{"formula": "Al4MgO7", "sg": "C2/c", "case": "Al_i×, supercell size: 48 atoms, reference: pure elements", "xc": "TM", "remark": "doubtful: it includes the strain energy of another functional's geometry", "defect formation energy [eV]": 4.35}
{"formula": "AsGa6In2Sb7", "sg": "Cm", "case": "V_Sb× (site 1 of 7), supercell size: 48 atoms, reference: pure elements", "xc": "SCAN+rVV10", "remark": "doubtful: it includes the strain energy of another functional's geometry", "defect formation energy [eV]": 3.05}
{"formula": "Cu6NiPt", "sg": "C2/m", "case": "Pt_Cu× (next to 8 Cu, 1 Ni and 3 Pt), supercell size: 32 atoms, reference: pure elements", "xc": "PET-OMat-S (machine-learned potential)", "defect formation energy [eV]": -0.04}
{"formula": "Ag2AlInSc4", "sg": "R-3m", "case": "Ag_Sc× (next to 4 Ag, 3 Al, 1 In and 6 Sc), supercell size: 32 atoms, reference: pure elements", "xc": "r²SCAN+SOC", "remark": "doubtful: it includes the strain energy of another functional's geometry", "defect formation energy [eV]": 1.00}
{"formula": "AlAs2In5P4", "sg": "Pm", "case": "Al_P× (site 4 of 4), supercell size: 24 atoms, reference: pure elements", "xc": "PBEsol", "remark": "doubtful", "defect formation energy [eV]": 2.71}
{"formula": "Mg2Pt9Sb", "sg": "P4/mmm", "case": "neutral Pt vacancy (site 2 of 4), 24-atom cell, from the pure elements", "xc": "r²SCAN", "defect formation energy [eV]": 1.44}
{"formula": "Zr2TiSn", "sg": "P4/mmm", "case": "neutral Ti-on-Sn antisite, 32-atom cell, from the pure elements", "xc": "rMS-RPBEl", "remark": "doubtful: it includes the strain energy of another functional's geometry", "defect formation energy [eV]": 1.56}
{"formula": "Al2BiFeO6", "sg": "R3", "case": "V_O× (4-fold site), supercell size: 40 atoms, reference: pure elements", "xc": "r²SCAN", "remark": "not the ground state", "defect formation energy [eV]": 3.70}
{"formula": "2H-Se2V", "sg": "P63/mmc", "case": "Se_i×, in the vanadium-rich limit, using a cell of 24 atoms", "xc": "r²SCAN", "remark": "doubtful: it includes the strain energy of another functional's geometry", "defect formation energy [eV]": 4.57}
{"formula": "As3In4P", "sg": "Pmn21", "case": "V_As× (site 2 of 3), supercell size: 32 atoms, reference: pure elements", "xc": "HSE06", "remark": "doubtful: it includes the strain energy of another functional's geometry", "defect formation energy [eV]": 3.01}
{"formula": "BaCa3Pd", "sg": "I4mm", "case": "V_Pd×, supercell size: 25 atoms, reference: pure elements", "xc": "WC", "defect formation energy [eV]": 1.55}
{"formula": "GeSiSn2", "sg": "P63mc", "case": "Si_Sn× (next to 1 Si and 3 Sn), supercell size: 32 atoms, reference: pure elements", "xc": "r²SCAN", "defect formation energy [eV]": -0.12}
{"formula": "MoS6Se2Ta3", "sg": "Imm2", "case": "V_Ta× (next to 4 S and 2 Se), supercell size: 24 atoms, reference: pure elements", "xc": "SOGGA", "remark": "doubtful: it includes the strain energy of another functional's geometry", "defect formation energy [eV]": 6.22}
{"formula": "Ba3Fe3O14Si2Ta", "sg": "P321", "case": "Ta_Fe×, supercell size: 46 atoms, reference: pure elements", "xc": "HSE06", "remark": "not the ground state; doubtful: it includes the strain energy of another functional's geometry", "defect formation energy [eV]": -2.68}
{"formula": "AgIrLa2Zn", "sg": "P-1", "case": "Zn_La× (3-fold site), supercell size: 30 atoms, reference: pure elements", "xc": "MACE-MPA-0 (machine-learned potential)", "defect formation energy [eV]": 1.44}
{"formula": "Cu2Ge4La3Pt2", "sg": "Immm", "case": "La_i×, supercell size: 33 atoms, reference: pure elements", "xc": "r²SCAN+SOC", "remark": "doubtful: it includes the strain energy of another functional's geometry", "defect formation energy [eV]": 2.69}
{"formula": "Ga3Rh2Ru", "sg": "P4/mmm", "case": "Ru_Rh×, supercell size: 24 atoms, reference: pure elements", "xc": "TM", "remark": "doubtful: it includes the strain energy of another functional's geometry", "defect formation energy [eV]": 0.71}
{"formula": "Cr5MnSi2", "sg": "P-4m2", "case": "V_Mn×, supercell size: 32 atoms, reference: pure elements", "xc": "optB88-vdW", "remark": "doubtful: it includes the strain energy of another functional's geometry", "defect formation energy [eV]": 2.00}
{"formula": "F4H4O2RbV", "sg": "C2/c", "case": "H_i×, supercell size: 24 atoms, reference: pure elements", "xc": "PBEsol", "defect formation energy [eV]": 1.42}
{"formula": "Ac2O3", "sg": "P-3m1", "case": "V_Ac×, in the actinium-rich limit, using a cell of 30 atoms", "xc": "MACE-MPA-0+D3(BJ) (machine-learned potential)", "defect formation energy [eV]": 11.83}
{"formula": "MgZn2O3", "sg": "P-3m1", "case": "neutral H interstitial, 48-atom cell, from the pure elements", "xc": "PBEsol", "remark": "doubtful", "defect formation energy [eV]": 1.95}
{"formula": "Au6GaZn", "sg": "C2/m", "case": "V_Au× (next to 8 Au, 2 Ga and 2 Zn), supercell size: 32 atoms, reference: pure elements", "xc": "r²SCAN", "remark": "doubtful: it includes the strain energy of another functional's geometry", "defect formation energy [eV]": 0.11}
{"formula": "In5AlN5As", "sg": "P3m1", "case": "neutral In vacancy (site 4 of 5), 36-atom cell, from the pure elements", "xc": "PBEsol", "remark": "doubtful: a label or description may not fit the structure that was computed", "defect formation energy [eV]": -0.74}
{"formula": "Au4Cu", "sg": "C2/m", "case": "neutral Cu vacancy, 30-atom cell, Au-rich", "xc": "HSE06", "remark": "doubtful: it includes the strain energy of another functional's geometry", "defect formation energy [eV]": 0.63}
{"formula": "As5Ga6InSb2", "sg": "Imm2", "case": "V_As× (site 5 of 5), supercell size: 28 atoms, reference: pure elements", "xc": "LDA", "remark": "doubtful: it includes the strain energy of another functional's geometry", "defect formation energy [eV]": 2.99}
{"formula": "In7GaP4As4", "sg": "R3m", "case": "neutral P interstitial, 48-atom cell, from the pure elements", "xc": "HSE06", "remark": "doubtful: it includes the strain energy of another functional's geometry", "defect formation energy [eV]": 2.79}
{"formula": "Al6AsSb5", "sg": "Pmm2", "case": "V_Sb× (site 2 of 3), supercell size: 48 atoms, reference: pure elements", "xc": "SCAN+rVV10", "remark": "doubtful: it includes the strain energy of another functional's geometry", "defect formation energy [eV]": 3.74}
{"formula": "O6RuSrTe", "sg": "P312", "case": "V_O×, supercell size: 27 atoms, reference: pure elements", "xc": "PBEsol", "defect formation energy [eV]": 2.83}
{"formula": "Al4InSr2Zn3", "sg": "P-4m2", "case": "V_Zn× (4-fold site), supercell size: 30 atoms, reference: pure elements", "xc": "HSE06", "remark": "doubtful: it includes the strain energy of another functional's geometry", "defect formation energy [eV]": 1.24}
{"formula": "CaFe4O12Sr3", "sg": "P4/mmm", "case": "V_Sr× (site 2 of 3), supercell size: 40 atoms, reference: pure elements", "xc": "r²SCAN", "defect formation energy [eV]": 8.68}
{"formula": "CaMg3Al8", "sg": "P3m1", "case": "neutral Al vacancy (site 4 of 4), 36-atom cell, from the pure elements", "xc": "rSCAN", "remark": "doubtful: it includes the strain energy of another functional's geometry", "defect formation energy [eV]": 0.62}
{"formula": "PtS4Se2Sn2", "case": "V_S× (site 2 of 4) in a sheet, supercell size: 27 atoms, reference: pure elements", "xc": "PBEsol", "defect formation energy [eV]": 2.07}